Computed values

At the DFT-r2SCAN level, Ca2SnGeSe4 (P2/m) shows a shortest center-to-vertex distance in the Ca coordination polyhedron of 2.929 Å and a distance from Ca to its farthest first-shell neighbor of 3.000 Å.
According to DFT-r2SCAN, PdCo4Fe (No. 10) has a ΔHf of 0.0 eV atom⁻¹.
According to DFT-PBEsol, Mg2CdZnSe3S (Amm2) has a bulk elastic modulus of 55 GPa.
At the r2SCAN+D3(BJ) level, copper(I) telluride (No. 12) shows a lowest optical-branch frequency at the BZ center (negative for an imaginary mode) of 63.36 cm^-1.
At the r2SCAN+SOC level, Al4In3P4As3 (No. 160) shows a theoretical minimum vertical band gap of 1.121 eV.
At the DFT-r2SCAN level, Cd2ZnBeS4 (No. 111) shows a ΔHf of -0.9 eV atom⁻¹.
At the DFT-PBEsol level, Zn3CdS2Se2 (No. 160) shows a theoretical minimum vertical band gap of 0.711 eV.
At the DFT-PBEsol level, NbAlSrBaO6 (No. 216) shows a birefringence (ne − no) of 0.000.
At the PET-OMAD-S (machine-learned potential) level, BiIr2Zr2Sb (No. 115) shows a ΔHf of -0.8 eV atom⁻¹.
At the DFT-r2SCAN level, wurtzite indium antimonide (uniaxial strain ε = +0.75% along [0001]) shows a lowest optical-branch frequency at the BZ center (negative for an imaginary mode) of 32.39 cm^-1.
At the vdW-DF3-opt2 level, BiBa2K2Sb (No. 115) shows a theoretical E_gap of 0.8 eV.
According to r2SCAN+rVV10, Ba2LaNbO6 (I4/m) (+0.8% uniaxial strain along [100]) has an energy difference ΔE with respect to the unstrained lattice of 0.411 meV/atom and an axial stress under uniaxial loading (tensile positive) of 1.029 GPa.
According to DFT-r2SCAN, ZnCd2Mg2Se5 (No. 44) has a harmonic mean of the directional hole effective masses of 0.695 mₑ.
According to MACE-MPA-0 (machine-learned potential), Ag2GeMoN4 (I-4) has an average volume per atom of 14 Å³ per atom.
At the revM06 level, MgCaTe2 (No. 123) shows a theoretical E_gap of 2.2 eV.
According to SOGGA, KAgN2S6 (R3m) has a DOS near EF (about ±0.4 eV) of 0.424 states/eV per atom.